4H-silicon carbide (P63mc), Pt_Si, 4H polytype, charge -2, spin 1, on the hexagonal site of Si, about C3v symmetry, nucleus: C with 4 Si at 1.86 to 1.90 Å, 4.78 Å from the atom with the most spin, mean of 3 alike; r²SCAN on HSE06 geometries (remark: the ground state is unsure); spin density integrated over the atom's Voronoi cell 0.004 electrons
a 2-atom Sn cluster on Ag(111), lowest form found, unreacted with the surface; r²SCAN+rVV10 (remark: this method missed its lab check); −E_form per atom of the adsorbed cluster, relative to isolated adatoms (positive = stable) 0.38 eV; E_(N−1) + E_1 − E_N (adsorbed clusters and isolated adatom) 0.75 eV; E_bind per atom, free-atom reference (positive = stable) 3.34 eV
bare monoclinic ZrO2(-111), surface Zr atom (bonded to 6 O, and to N of the adsorbate; 0.8 Å below the adsorbate-free surface's top heavy atom; one of 2 alike) beside intact adsorbed Zr(NEtMe)4, coverage 0.75 per nm²; r²SCAN ΔSCF on r²SCAN+rVV10 geometries (remark: its lab check passed, but had no case like this; less sure for a transition metal in a compound); binding energy offset of the zirconium 3d5/2 photoemission peak from the substrate's own peak -0.30 eV; initial-state contribution to the Zr 3d5/2 core-level shift relative to the substrate peak -0.23 eV; final-state term of ΔE_B(Zr 3d5/2) relative to the substrate peak -0.07 eV
bare In0.5Ga0.5As(110), surface As atom (bonded to 2 Ga and In, and to O of the adsorbate; 0.6 Å below the adsorbate-free surface's top heavy atom) beside intact adsorbed O3, coverage 0.69 per nm²; PBEsol ΔSCF on r²SCAN+rVV10 geometries (remark: its lab check passed, but had no case like this; the alloy is an ordered stand-in; its calibration, in a metal, may not carry over; at best metastable, as a reacted form is lower); As 3d5/2 binding energy (referenced to the vacuum level of the adsorbate-free surface, calibrated to one measured line) 46.60 eV
MoC (P-6m2), Zr migration by the vacancy mechanism, on Mo's site, paired with a vacancy of Mo, rich limits set by the pure elements or spontaneous vacancies, ignoring other compounds; PBEsol on r²SCAN geometries (remark: the same calculation in r2SCAN missed its lab check; diffusion in real samples may be far faster); activation energy of diffusion with equilibrium vacancies, Mo-rich 8.94 eV; activation energy of diffusion with equilibrium vacancies, C-rich 8.49 eV
HfO2 (polar orthorhombic, No. 29) doped with Sr and Nb on 6.25% and 12.5% of the cation sites respectively, stress-free, one quasi-random Hf26Nb4Sr2O64 cell; r²SCAN+rVV10; ⟨Z*⟩ of Nb 6.15 e; ⟨Z*⟩ of Hf 5.26 e; ⟨Z*⟩ of Sr 2.65 e; ⟨Z*⟩ of O -2.61 e
amorphous phase of In-Ga-Zn-O with 4:2:3 cation stoichiometry, O atom (bonded to 2 In and 2 Zn; 3.47 Å from the defect) at an O vacancy (charge 0; the missing O was bonded to 2 In and 2 Zn; nearest metals Zn at 1.8 Å, In at 1.9 Å, Zn at 2.1 Å, In at 2.4 Å and Ga at 3.4 Å); HSE06 on r²SCAN geometries (remark: such values missed their lab check; a learned potential made the glass); ¹⁷O quadrupolar coupling constant C_Q 2.74 MHz
gaseous BCl2(O2CH), name: dichloro(formato)borane; G0W0@ωB97X-D3(BJ)//ωB97X-D3(BJ) (remark: not checked against measurements); binding energy of occupied level 13 counted down from the HOMO, degenerate levels counted once 22.8 eV; binding energy of occupied level 14 counted down from the HOMO, degenerate levels counted once 25.9 eV; binding energy of occupied level 15 counted down from the HOMO, degenerate levels counted once 26.7 eV; binding energy of occupied level 16 counted down from the HOMO, degenerate levels counted once 32.6 eV; binding energy of occupied level 17 counted down from the HOMO, degenerate levels counted once 34.8 eV
β-Ga2O3 (C2/m), As on Ga's site, on the Ga site with 6 O neighbours at a mean 2.00 Å, net spin 1 μB at charge +1 and 0 μB at charge 0, in a metastable form at charge +1; hybrid DFT (HSE06) (remark: one charge is never the lowest (negative U); such energies were too low in their lab check); vertical emission energy for radiative capture of an electron by the defect in charge state +1 0.31 eV; vertical photoionisation energy for electron release from charge state 0 2.82 eV
amorphous phase of In-Ga-Zn-O with 1:1:2 cation stoichiometry, Zn atom (with a share of the trapped electrons; neighbours O at 1.96, 1.96 and 2.19 Å; nearest metal Ga at 2.51 Å; 1.58 Å from the defect) at an O vacancy holding one H (charge -1; as H on metal; the missing O was bonded to 1 Ga and 2 Zn; nearest metals Zn at 1.6 Å, Ga at 1.7 Å, Zn at 2.1 Å, Zn at 3.2 Å and Ga at 3.3 Å); DFT (r2SCAN) (remark: a learned potential made the glass; it may ionize in a larger cell; metals trap two of the electrons, and in HSE06 such forms are almost never as stable as charge +1); sphere-projected s population difference for the same atom (defective minus defect-free) 0.06
the product complex of the gas-phase protolysis Pt(CH3)3Cp + CH3C(O)OH → Pt(CH3C(O)O)(CH3)2Cp + CH4, singlet; ωB97X-D3(BJ); r(H–C) for the bond made in the reaction 1.10 Å; MBO(H–C) for the bond formed during the reaction 0.98
HfO2 (polar orthorhombic, No. 29) doped with Mg and Mo on 3.12% and 3.12% of the cation sites respectively, stress-free, one quasi-random Hf30MgMoO64 cell; DFT (LDA) (remark: not checked against measurements); Hill-averaged bulk modulus 227 GPa; polycrystalline shear modulus in the Hill approximation 115 GPa
HCOO adsorbed on Rh(111) precovered with 2.5 Me-amd per nm², 1.57 nm² cell, Me-amd: N,N'-dimethylacetamidinate; optB88-vdW//rev-vdW-DF2 (remark: the same calculation in rev-vdW-DF2 missed its lab check on clean surfaces); formation energy w.r.t. H2O(g) + CH4(g) + H2(g) 0.82 eV
monoclinic hafnium oxide (P21/c), (V_O + Ba_Hf) complex, on the O site with 3 Hf neighbours at a mean 2.08 Å, net spin 1 μB at charge -1 and 0 μB at charge -2; DD-r²SCAN (remark: such values missed their lab check); vertical photoionisation energy for electron release from charge state -2 1.85 eV
reaction CdBr2(cr) = CdBr2(g), layered structure, space group P63mc, 2 formula units per primitive cell; PBE0-D4//rev-vdW-DF2 (remark: the same calculation in rev-vdW-DF2 missed its lab check on differences between like compounds); vibrationless sublimation energy Δ_subE at 0 K 171.3 kJ/mol; ΔH_sub(298 K) 167.8 kJ/mol; D4 term of the sublimation energy excluding zero-point and thermal effects 70.2 kJ/mol
low-cristobalite SiO2(101) carrying 4.9 single (Q³) SiOH groups per 100 Å², reaction O-InMe2* + H → O-InMe* + CH4 (ligand's removal by a hydrogen atom; following O-H* + InMe3 → O-InMe2* + CH4; the grafted In is bonded to one O and one OH of the surface), 1.63 nm² cell; HSE06-D3(BJ)//r²SCAN+rVV10 with a CCSD(T) cluster correction (remark: not checked against measurements); ΔE_rxn (separated reactants → separated products) -1.77 eV; E(adsorbed products before desorption) − E(separated reactants) -1.94 eV; E_des of the gas-phase product 0.17 eV
hydroxylated wz-ZnO(0001) (5.6 μ-OH nm⁻²), Ga atom (in C4H10Ga; bonded to 2 C, and to 2 O of the surface) of reacted GaEt3 (split into C4H10Ga (on O) and C2H5 (on Zn)), coverage 0.92 per nm²; r²SCAN ΔSCF on r²SCAN+rVV10 geometries (remark: its lab check passed, but had no case like this; the slab has an unscreened polarization field; the slab's own field lowers the top's lines by roughly 0.2 eV against the substrate's; its calibration, in a metal, may not carry over; other products may be lower); Ga 2p3/2 binding energy (referenced to the vacuum level of the adsorbate-free surface, calibrated to one measured line) 1119.80 eV
rhodium silicide (RhSi) (Pnma), nickel diffusion by exchange with a vacancy, on Rh's site, paired with a vacancy of Rh, axes b < a < c; RPBE on r²SCAN geometries (remark: not checked against measurements); E_b(solute–vacancy), with E_b > 0 for attraction 0.15 eV
molybdenum mononitride (MoN) (Pnma), osmium diffusion by exchange with a vacancy, on Mo's site, paired with a vacancy of Mo, axes b < c < a; RPBE on r²SCAN geometries (remark: not checked against measurements; the perfect host can distort, which makes this less sure; activation energies built on it missed their lab check); migration energy along [100] 2.88 eV; upper bound on the migration barrier for three-dimensional diffusion 2.89 eV; highest saddle-point energy for solute jumps, relative to the most stable solute–vacancy pair 1.44 eV
reaction Al(hfac)Cl2* → Al(hfac)Cl* + Cl* on Al/Cu-terminated θ-CuAl2(101), hfac: hexafluoroacetylacetonate; optB88-vdW//rev-vdW-DF2 (remark: the same calculation in rev-vdW-DF2 missed its lab check; an earlier saddle may be higher); transition-state energy relative to the gas-phase reactant -1.61 eV
divanadium nitride (V2N) (P-31m), Ta_V; optB86b-vdW on r²SCAN geometries (remark: not checked against measurements); solution energy of Ta relative to bulk Ta and bulk V 0.46 eV
second transition state in the aqueous cleavage of the Si-Si bond of SiH3-SiH3 (a cluster model of silicon) by OH⁻, 4 further explicit waters, etchant at 1 mol/L, associative path; at this point: Si-Si breaks; ωB97M-V/SMD//B3LYP-D4; Wiberg bond order between the central Si and the leaving Si 0.35; IAO charge on the central Si atom 0.88 e; IAO atomic charge on the departing Si atom -0.19 e
a free-standing (101) film of 6 cation layers cut from polar orthorhombic (Pca21) Hf0.5Zr0.5O2, polar axis c, Hf and Zr in alternate planes, with 3 H2O taken up on each face and 1 × (H⁺ taken off on the positive face and H⁺ added on the negative face) per 37 Å² cell; r²SCAN+rVV10 (remark: not checked against measurements; the bare film is only metastable); cumulative H2O adsorption energy per cell on the initially bare film (negative if energetically favoured) -10.315 eV
RuTi (Pm-3m), Y migration by the vacancy mechanism, on Ti's site, paired with a vacancy of Ti; DFT (r2SCAN) (remark: not checked against measurements); E_b(solute–vacancy), with E_b > 0 for attraction 0.24 eV
single Mn_ad on TiN(111) + 1 ML O (adlayer at the next N lattice positions); r²SCAN+rVV10 (remark: this method missed its lab check on barriers; an idealized termination); lowest hopping diffusion barrier 0.399 eV
hafnon (hafnium silicate), Pd_Si; DD-RSH-CAM (remark: the carriers may be the host's own; a charge may not be stable); most positive stable charge state 2 e
indium gallium oxide (amorphous, 1 In per 2 Ga), In atom (bonded to 6 O at 2.08 to 2.48 Å), defect-free, quenched sample 4; DFT (r2SCAN) (remark: such values missed their lab check, which had only other elements; a learned potential made the glass); nuclear quadrupole interaction constant C_Q(¹¹⁵In) 204 MHz; EFG asymmetry parameter η 0.89
a shorted capacitor of wurtzite Al0.67Sc0.33N (0001) between Ru(0001) electrodes, 8 cation planes thick, ordered alloy with zigzag chains of the rarer cation, hcp Ru strained to fit the film, abrupt single-domain model, with 2/3 N added for each outermost cation at its top interface, polarized away from the top interface, planes counted from the interface that the polarization points away from; r²SCAN+rVV10 (remark: not checked against measurements); polar cation–anion off-centring along the film normal in cation layer 7 0.47 Å; polar cation–anion off-centring along the film normal in cation layer 8 0.52 Å
amorphous phase of In-Ga-Zn-O with 2:3:1 cation stoichiometry, O atom (bonded to 1 In and 2 Ga; 2.71 Å from the defect) at an O vacancy holding one H (charge +1; as H on metal; the missing O was bonded to 2 In and 1 Ga; nearest metals Ga at 1.9 Å, In at 1.9 Å, In at 2.5 Å, Ga at 2.9 Å and Zn at 3.0 Å); LAK on r²SCAN geometries (remark: such values missed their lab check; a learned potential made the glass); ¹⁷O quadrupolar coupling constant C_Q 5.55 MHz
TiAl3 (I4/mmm), Cd migration by the vacancy mechanism, on Al's site, paired with a vacancy of Al, rich limits set by the pure elements or spontaneous vacancies, ignoring other compounds; optB86b-vdW on r²SCAN geometries (remark: the same calculation in r2SCAN missed its lab check; an upper bound; diffusion in real samples may be far faster); activation energy of diffusion with equilibrium vacancies, Ti-rich 2.52 eV; activation energy of diffusion with equilibrium vacancies, Al-rich 3.06 eV
CH3OH on the (321) surface of molybdenum precovered with 2.7 CH2CHCH2 species per nm², 1.11 nm² cell; RPBE//rev-vdW-DF2 (remark: the same calculation in rev-vdW-DF2 missed its lab check on clean surfaces); ΔE_ads (negative for stable adsorption) 0.11 eV; coverage-induced change in adsorption energy from the clean surface (positive if weaker) 0.56 eV
HfS2(P-3m1):Br_S 5.56%, 1.7×10²¹ cm⁻³, bulk layered crystal, periodic array of neutral dopants, at the undoped r2SCAN+rVV10 lattice, no spin-orbit coupling; TASK on r²SCAN+rVV10 geometries (remark: not checked against measurements); number of conduction-band electrons per donor 1